DFT results

detailed balance with unit sticking on optB88-vdW//rev-vdW-DF2 predicts that Al(N(CH3)2)2(EtCp) adsorbed on Al/Ir-terminated IrAl(110) (remark: the same calculation in rev-vdW-DF2 missed its lab check on binding energies) has a log10 of the desorption rate constant in s⁻¹ at 200 °C of -13.8, a log10 of the desorption rate constant in s⁻¹ at 300 °C of -7.6 and a log10 of the desorption rate constant in s⁻¹ at 400 °C of -3.3.

PBEsol on HSE06 geometries gives the N_i defect in HZO [Pc, monoclinic] (spin-1/2 center of approximate C1 symmetry in the -2 charge state, polar o-phase, Hf and Zr ordered on alternate (001) planes) (remark: this charge is never the stable one) an integrated spin density summed over all Hf sites of 0.07 electrons, an integrated spin density summed over all N sites of 0.57 electrons, an integrated spin density summed over all O sites of 0.35 electrons and an integrated spin density summed over all Zr sites of 0.01 electrons.